Relaxed structures from a DFT study of SiH2I2 adsorbed on bare Al(111)

They can include metastable forms and reference structures, such as a clean host or a free molecule. Learned potentials proposed many of the starting structures, and made any amorphous part.

A slab (Al64H2I2Si), relaxed in r2SCAN+rVV10 with the first 32 atoms held:
69
Lattice="11.281 0 0 -5.6405 9.7697 0 0 0 28" pbc="T T F"
Al 0 1.628 5
Al 2.82 1.628 5
Al 5.641 1.628 5
Al 8.461 1.628 5
Al -1.41 4.071 5
Al 1.41 4.071 5
Al 4.23 4.071 5
Al 7.051 4.071 5
Al -2.82 6.513 5
Al 0 6.513 5
Al 2.82 6.513 5
Al 5.641 6.513 5
Al -4.23 8.956 5
Al -1.41 8.956 5
Al 1.41 8.956 5
Al 4.23 8.956 5
Al 1.41 0.814 7.303
Al 4.23 0.814 7.303
Al 7.051 0.814 7.303
Al 9.871 0.814 7.303
Al 0 3.257 7.303
Al 2.82 3.257 7.303
Al 5.641 3.257 7.303
Al 8.461 3.257 7.303
Al -1.41 5.699 7.303
Al 1.41 5.699 7.303
Al 4.23 5.699 7.303
Al 7.051 5.699 7.303
Al -2.82 8.141 7.303
Al 0 8.141 7.303
Al 2.82 8.141 7.303
Al 5.641 8.141 7.303
Al 2.797 0.017 9.598
Al 8.435 0.002 9.642
Al 11.268 0.004 9.613
Al 1.4 2.45 9.615
Al 7.048 2.442 9.6
Al 9.857 2.439 9.614
Al 4.205 2.454 9.607
Al -2.828 4.919 9.616
Al 0.002 4.885 9.612
Al 2.809 4.893 9.619
Al 5.616 4.896 9.595
Al -4.228 7.326 9.621
Al -1.44 7.319 9.614
Al 4.214 7.334 9.62
Al 1.408 7.352 9.637
Al 0.004 9.758 9.622
Al -0.003 1.635 11.93
Al 2.795 1.641 11.941
Al 5.609 1.646 11.882
Al -1.413 4.079 11.895
Al 1.401 4.077 11.949
Al 4.21 4.081 11.941
Al 7.021 4.087 11.871
Al -0.01 6.51 11.904
Al 2.819 6.506 11.945
Al 5.613 6.521 11.912
Al -4.255 8.974 11.918
Al -1.457 8.97 11.872
Al 4.222 8.956 11.932
Al 8.455 1.661 12.023
Al 1.38 8.939 12.114
Al -2.838 6.522 12.168
Si 1.299 9.181 14.576
I -2.739 6.406 14.799
I 8.277 1.546 15.043
H -0.007 9.511 15.215
H 1.982 8.196 15.461

A slab (Al64H2I2Si), relaxed in rev-vdW-DF2 with the first 32 atoms held:
69
Lattice="11.4311 0 0 -5.7155 9.8996 0 0 0 28.3724" pbc="T T F"
Al 0 1.65 5.066
Al 2.857 1.65 5.066
Al 5.716 1.65 5.066
Al 8.573 1.65 5.066
Al -1.429 4.125 5.066
Al 1.429 4.125 5.066
Al 4.286 4.125 5.066
Al 7.145 4.125 5.066
Al -2.857 6.6 5.066
Al 0 6.6 5.066
Al 2.857 6.6 5.066
Al 5.716 6.6 5.066
Al -4.286 9.075 5.066
Al -1.429 9.075 5.066
Al 1.429 9.075 5.066
Al 4.286 9.075 5.066
Al 1.429 0.825 7.4
Al 4.286 0.825 7.4
Al 7.145 0.825 7.4
Al 10.002 0.825 7.4
Al 0 3.3 7.4
Al 2.858 3.3 7.4
Al 5.716 3.3 7.4
Al 8.573 3.3 7.4
Al -1.429 5.775 7.4
Al 1.429 5.775 7.4
Al 4.286 5.775 7.4
Al 7.145 5.775 7.4
Al -2.857 8.249 7.4
Al 0 8.249 7.4
Al 2.858 8.249 7.4
Al 5.716 8.249 7.4
Al 8.579 -0.001 9.74
Al -1.42 2.471 9.743
Al 1.446 2.454 9.73
Al 4.275 2.459 9.73
Al -2.853 4.947 9.744
Al 2.864 4.948 9.708
Al -0.006 4.975 9.734
Al 5.729 4.95 9.74
Al -4.274 7.427 9.742
Al 1.418 7.408 9.735
Al 4.293 7.43 9.732
Al -5.712 9.898 9.731
Al 2.891 0.005 9.772
Al 7.154 2.472 9.752
Al -1.402 7.449 9.783
Al -0.012 9.881 9.755
Al 1.456 4.117 12.027
Al 4.307 4.126 12.048
Al 0.002 1.637 12.073
Al 5.73 1.643 12.069
Al 8.586 1.632 12.118
Al -1.423 4.106 12.077
Al 7.159 4.11 12.127
Al -2.849 6.579 12.078
Al 2.889 6.586 12.059
Al 5.737 6.59 12.099
Al -4.285 9.063 12.059
Al 1.447 9.059 12.062
Al 4.302 9.061 12.106
Al 2.874 1.664 12.253
Al 0.043 6.564 12.283
Al -1.394 9.066 12.355
Si -1.391 9.061 14.874
I 2.849 1.646 15.015
I 0.064 6.575 15.043
H -2.444 8.449 15.739
H -0.338 9.69 15.729

A slab (Al64H2I2Si), relaxed in vdW-DF2 with the first 32 atoms held:
69
Lattice="11.5698 0 0 -5.7849 10.0198 0 0 0 28.7168" pbc="T T F"
Al 0 1.67 5.128
Al 2.892 1.67 5.128
Al 5.785 1.67 5.128
Al 8.678 1.67 5.128
Al -1.446 4.175 5.128
Al 1.446 4.175 5.128
Al 4.338 4.175 5.128
Al 7.231 4.175 5.128
Al -2.892 6.68 5.128
Al 0 6.68 5.128
Al 2.892 6.68 5.128
Al 5.785 6.68 5.128
Al -4.338 9.185 5.128
Al -1.446 9.185 5.128
Al 1.446 9.185 5.128
Al 4.338 9.185 5.128
Al 1.446 0.835 7.49
Al 4.338 0.835 7.49
Al 7.231 0.835 7.49
Al 10.124 0.835 7.49
Al 0 3.34 7.49
Al 2.892 3.34 7.49
Al 5.785 3.34 7.49
Al 8.678 3.34 7.49
Al -1.446 5.845 7.49
Al 1.446 5.845 7.49
Al 4.338 5.845 7.49
Al 7.231 5.845 7.49
Al -2.892 8.349 7.49
Al 0 8.349 7.49
Al 2.892 8.349 7.49
Al 5.785 8.349 7.49
Al 2.928 0.01 9.838
Al 1.477 2.482 9.826
Al 0.013 5.039 9.846
Al -1.43 2.491 9.853
Al 4.318 2.473 9.87
Al 7.239 2.487 9.879
Al -2.863 4.996 9.883
Al 2.922 5.001 9.852
Al 5.818 5.008 9.876
Al -4.303 7.515 9.877
Al -1.409 7.536 9.853
Al 1.438 7.482 9.852
Al 4.36 7.518 9.857
Al -5.765 10.015 9.85
Al -0.022 9.98 9.873
Al 2.898 10.006 9.856
Al 0.054 1.63 12.207
Al 5.74 1.589 12.246
Al -1.398 4.123 12.225
Al 1.507 4.121 12.181
Al 4.391 4.154 12.224
Al 2.946 6.65 12.223
Al -2.762 6.671 12.246
Al 1.396 9.088 12.22
Al -4.211 9.199 12.214
Al 8.678 1.599 12.273
Al 7.276 4.133 12.312
Al 5.88 6.682 12.285
Al 4.39 9.157 12.258
Al 2.911 1.687 12.812
Al 0.109 6.512 12.879
Al -1.381 9.102 12.989
Si -1.376 9.112 15.532
I 2.869 1.704 15.614
I 0.151 6.499 15.671
H -2.417 8.511 16.401
H -0.335 9.731 16.388
